First-principles data

Calculations on C10H18Br2N4S2Sn [P-1] (under uniaxial strain of -2.4% in the [010] direction) with r²SCAN+D3(BJ) yield a tension-positive uniaxial stress of -0.576 GPa.
With AM05, we obtain for O4Rb3Re [Imm2] (under uniaxial strain of +1.2% in the [001] direction) a tension-positive uniaxial stress of 0.266 GPa.
Calculations on Al3Cu4 [I4/mmm] (under uniaxial strain of -1% in the [001] direction) with DFT (PBEsol) (remark: doubtful: two programs disagree under PBEsol) yield a tension-positive uniaxial stress of -1.692 GPa.
With r2SCAN meta-GGA, we obtain for B2 CoFe [Pm-3m] (under uniaxial strain of -0.8% in the [001] direction) a tension-positive uniaxial stress of -1.654 GPa.
Calculations on Co2PdPt [P4/mmm] (+1% [001] uniaxial strain, lateral dimensions fixed) with SevenNet-l3i5 (machine-learned potential) yield a tension-positive uniaxial stress of 2.797 GPa.
With SOGGA, we obtain for Au4Ca5Mg [P4/mmm] (under uniaxial strain of -2.4% in the [001] direction) a tension-positive uniaxial stress of -0.923 GPa.
Calculations on InBi (indium bismuthide) [P4/nmm] (under uniaxial strain of -2% in the [110] direction) with r²SCAN-L yield a tension-positive uniaxial stress of -0.670 GPa.
With HISS, we obtain for CaRh3Ge2 [P6/mmm] (-3% uniaxial strain along [0001]) a tension-positive uniaxial stress of -6.423 GPa.
Calculations on Cu2GaSc2 [P4/mbm] (under uniaxial strain of -1.2% in the [110] direction) with r2SCAN meta-GGA yield a tension-positive uniaxial stress of -1.454 GPa.
Calculations on LaCuGa3 [I4mm] (+1% uniaxial strain along [110]) with DFT (PBEsol) (remark: doubtful) yield a tension-positive uniaxial stress of 1.273 GPa.
With DFT (PBEsol), we obtain for InNZr3 [Pm-3m] (-3% [001] uniaxial strain, lateral dimensions fixed) a tension-positive uniaxial stress of -6.174 GPa.
With r2SCAN meta-GGA, we obtain for AgBPt [P-3m1] (under uniaxial strain of -1% in the [11-20] direction) a tension-positive uniaxial stress of -0.092 GPa.
Calculations on GeMn2Se4 [I-42m] (under uniaxial strain of -2.4% in the [001] direction) with DFT (PBEsol) yield a tension-positive uniaxial stress of -0.465 GPa.
Calculations on FeO6RuSr2 [C2/m] (under uniaxial strain of -1% in the [100] direction) with DFT (PBEsol) (remark: doubtful) yield a tension-positive uniaxial stress of -1.962 GPa.
Calculations on Nb5Te4 [I4/m] (+3% [001] uniaxial strain, lateral dimensions fixed) with r2SCAN meta-GGA yield a tension-positive uniaxial stress of -0.008 GPa.
With DFT (PBEsol), we obtain for MnS4Y2 [Fd-3m] (+3% [001] uniaxial strain, lateral dimensions fixed) a tension-positive uniaxial stress of 2.827 GPa.